DFT results

formula  symmetry  system  method  remark  result
intermetallic Fe3Co2Ga3  R3m  neutral Co_Fe (next to 6 Co, 1 Fe and 7 Ga), supercell size: 48 atoms, reference: pure elements  PET-OMat-S (machine-learned potential)  -  defect formation energy -0.48 eV
In3Te4  R-3m  Mg substituting for In (site 2 of 2), 1 in 12  rVV10  doubtful  DOS near E_F (about ±0.4 eV) 0.335 states/eV per atom